Calculated properties

C$_{3}$H$_{8}$NNaO$_{6}$S (#14)
functional: r2SCAN+rVV10 shifted to the HSE06 gap
direct absorption onset at α = 1 μm⁻¹: 7.25 eV
calculated blueshift of the absorption onset from the bandgap: 0.24 eV
direct absorption onset at α = 10 μm⁻¹: 7.93 eV
α at 589 nm (direct transitions only): 0.00 per μm
limiting efficiency of a 0.5-micrometre-thick solar cell based on the direct absorption spectrum: 0.0 %